At the r2SCAN level, CdGa2O4 spinel shows a formation enthalpy of -1.86 eV atom⁻¹. Experimentally, CdGa2O4 (Fd-3m) has a formation enthalpy of -324.1 kcal/mol (298 K).
According to HSE06 with spin-orbit coupling, BaO3Te (Pm-3m) has a bandgap calculated using HSE06 with SOC of 0.35 eV, a signed inversion gap at the HSE06 level (positive if normal, negative if inverted) of -2.62 eV and a HSE06 topologically non-trivial gap of 0.35 eV.
At the at 0 K, the Pockels tensor level, AsNa2SbSe4 (P-1) shows a largest component of the clamped Pockels tensor of 0.00 pm/V, a maximum clamped electro-optic figure of merit n³r/ε (ε along the field) of 0.00 pm/V and a maximum clamped electro-optic figure of merit n³r of 0.00 pm/V.
According to r2SCAN, GeTe4Tl2Zn (I-42m) has an ion-clamped dielectric constant of 12.61.